Computed values

tetragonal O1 Sn2 (No. 136) by HISS => density of states within about 0.2 eV of the Fermi level 0.340 states/eV per atom
La4RhAu2In (R-3m), at 3 GPa by r2SCAN meta-GGA => density of states within about 0.2 eV of the Fermi level 0.605 states/eV per atom